Task: estimate the GGA-PBEsol result for B substituting for C in MgZr3C2 (space group P63/mmc) (1 in 12).
Answer: N(E) within ~0.4 eV of E_F 0.580 states/eV per atom

Q: What does HSE06+D3(BJ) give for monoclinic TiZr₂TaSe₈ (space group C2/m, #12)?
A: The N(E) within ~0.4 eV of E_F is 0.277 states/eV per atom.

Q: What does GGA-PBEsol give for hexagonal Ni₂Zn₃Sn₂ (space group P6₃/mmc, #194)?
A: The N(E) within ~0.4 eV of E_F is 0.281 states/eV per atom.

Q: What does LAK give for a neutral rhodium-site vacancy (VRh) (5-fold site) in tetragonal CaRh₂Ge₂ (space group P4/nmm, #129) (cell size N_atoms = 30)?
A: The N(E) within ~0.4 eV of E_F is 0.404 states/eV per atom.

Q: What does DFT-LDA give for a neutral oxygen-site vacancy (VO) (site 2 of 4) in rhombohedral Cu₂ZnO₄ (space group R3m, #160) (cell size N_atoms = 28)?
A: The N(E) within ~0.4 eV of E_F is 0.612 states/eV per atom.

Task: estimate the r²SCAN result for a neutral iron-site vacancy (VFe) in tetragonal FeIr₄Al₃ (space group P4/mmm, #123) (cell size N_atoms = 32).
Answer: N(E) within ~0.4 eV of E_F 0.175 states/eV per atom, spin polarization around the Fermi energy 12.47 %, M_tot per cell 12.99 Bohr magnetons and max. atomic spin moment m_s 3.470 Bohr magnetons

Task: estimate the HSE result for substitutional aluminum on the gallium site (AlGa) (5-fold site) in tetragonal LaAu₄Ga₃ (space group P4/mmm, #123) (substitution level 1/12).
Answer: N(E) within ~0.4 eV of E_F 0.372 states/eV per atom

Q: What does r2SCAN-L give for CsCl-type CoSi (space group Pm3̄m, #221)?
A: The N(E) within ~0.4 eV of E_F is 0.591 states/eV per atom, the spin polarization around the Fermi energy is -58.46 % and the max. atomic spin moment m_s is 0.751 Bohr magnetons.